| crystal | symmetry | case | functional | remark | typical Zr–Zr NN distance [Å] | typical shortest Zr–Si distance for each Zr atom [Å] | typical Si–Si NN distance [Å] |
|---|---|---|---|---|---|---|---|
| ZrSi2 | No. 63 | silicon atoms randomly occupying zirconium lattice sites, 2.9 defects per 100 lattice sites, i.e. 9% of the Zr sublattice | PBEsol | many defects may have changed form on relaxing | 3.55 | 2.69 | 2.42 |